Calculated properties

| compound | symmetry | system | functional | remark | result |
|---|---|---|---|---|---|
| bare TiN(100) | - | reaction C6H6 → C6H5* + H* (by C-H scission, with the H going to the surface's N), 1.16 nm² cell | optB88-vdW//r2SCAN+rVV10 | not checked against measurements; its electronic state is in doubt | reaction energy from the separated reactants to the adsorbed products 0.68 eV |
| free pair of neutral aluminum and strontium atoms | - | lowest-lying electronic state obtained | scalar-relativistic r2SCAN | - | gap from the lowest to the next electron configuration found with the atoms 0.6 Å apart 0.37 eV; gap from the lowest to the next electron configuration found with the atoms 0.7 Å apart 0.44 eV; gap from the lowest to the next electron configuration found with the atoms 0.8 Å apart 0.20 eV; gap from the lowest to the next electron configuration found with the atoms 0.9 Å apart 0.54 eV; gap from the lowest to the next electron configuration found with the atoms 1 Å apart 0.47 eV; gap from the lowest to the next electron configuration found with the atoms 1.1 Å apart 0.45 eV |
| amorphous SiO2 surface with OH at an areal density of 4.1 nm⁻² | - | Ta atom (in Cl2Ta; bonded to 2 Cl, and to 3 O of the surface) of the adsorbed product of the step O-H* + (O)2TaCl3* → (O)3TaCl2* + HCl (earlier: TaCl5 binds at O-H and loses Cl as HCl, then the grafted group loses Cl as HCl to another O-H), coverage 0.69 × 10¹⁴ cm⁻² | r2SCAN+rVV10 | one small patch, and a learned potential made the glass; the surface is metastable, as it has a lower form; the product may have lower forms | shortest Ta–Cl bond 2.26 angstrom; largest bond length d(Ta–Cl) 2.38 angstrom; shortest Ta–O_surf bond distance 1.87 angstrom; longest Ta–O(surf) bond length 1.93 angstrom; vertical offset Δz from the highest non-H atom of the pre-adsorption surface 0.4 angstrom |
| Cp adsorbed on Al-terminated Al3Ta(110) | - | - | rev-vdW-DF2 | this method missed its lab check | ΔE_f [CH4(g)/H2(g) reference] 4.91 eV |
| the aqueous cleavage of the Si-C bond of Si(OSiH3)(OH)2-CH3 (a cluster model of a low-k organosilicate) by acid hydrolysis with H3O⁺ | - | 3 further explicit waters, etchant at 1 mol/L, an alternative to the lowest path found, direct path with no adduct | ωB97M-V/C-PCM//B3LYP-D4 | this method missed its lab check; probably too high, as the hydronium must stay beside the bond | Δ‡G at 25 °C (greatest increase from the reactants or any preceding local minimum) 189.7 kJ mol⁻¹ |
| Li2PtIn | F-43m | averaged over orientations, single crystal with fully diffuse surfaces | PBEsol + a Boltzmann size-effect model | not checked against measurements; its bulk resistivity comes from a calculation that missed its lab check | electrical resistivity at T = 295 K for a square cross-section interconnect line with 5 nm width 26.6 μΩ-cm; electrical resistivity at T = 295 K for a square cross-section interconnect line with 10 nm width 17.6 μΩ-cm; electrical resistivity at T = 295 K for a square cross-section interconnect line with 20 nm width 12.9 μΩ-cm; electrical resistivity at T = 295 K for a square cross-section interconnect line with 50 nm width 10.3 μΩ-cm |
| gaseous MnI(CO) | - | name: carbonyliodomanganese | ωB97M-V//ωB97X-D3(BJ) | not checked against measurements | ionisation energy (vertical) 7.56 eV; adiabatic ionisation potential (AIP) 7.05 eV |
| AlN(0001) with 0.75 ML NH2 + 0.25 ML NH3 on the surface Al atoms | - | reaction N-H* + Ru(EtCp)(NC4H4) → N-Ru(NC4H4)* + EtCpH (Ru(EtCp)(NC4H4) = (ethylcyclopentadienyl)(pyrrolyl)ruthenium), A = 1.00 nm², P = 10 Pa | transition-state theory on rev-vdW-DF2//r2SCAN+rVV10 | this method missed its lab check on sticking probabilities; a higher saddle may lie on the way; a lower path may exist; crowded by its periodic images; the polar slab has an unscreened field; with estimated vibrations | log10 of the forward rate constant from the adsorbed state (s⁻¹) at 250 °C -10.4 |
| amorphous InGaZnO4 of low density (5.53 g/cm³) | - | O atom (bonded to 3 In at 2.04 to 2.13 Å), defect-free, quenched sample 7 | r2SCAN with semicore states | such values missed their lab check; a learned potential made the glass | C_Q(¹⁷O) 4.96 MHz |
| adsorbed W monomer on compressively strained Ir(111) (3%, biaxial) | - | - | PBEsol | the same calculation in r2SCAN+rVV10 missed its lab check on metal adatoms | ΔE_ads from the free atom (negative = exothermic) -6.873 eV |
| the gas-phase dissociation GeCl3(OCH2CF3) → GeCl3 + OCH2CF3 | - | - | r2SCAN-D4//ωB97X-D3(BJ) | not checked against measurements | bond cleavage energy at 0 K 3.36 eV |
| non-crystalline SiO2 with 1 mol of OH per 6 mol of Si (simulation cell Si36O75H6) | - | reaction Si-OH + HF → Si-F + H2O of one molecule with one Si-OH bond, for one reaction site picked to give a low-energy transition state, where O joining 1 H and 1 Si at 122° is displaced from Si bonded to 4 O, breaking a 1.62 Å bond | r2SCAN+rVV10 | the glass is a bond-switching model; the highest of 2 saddles; counted from a lower form of the glass | transition-state ΔZPE with respect to the free molecule and the bare glass 0.07 eV |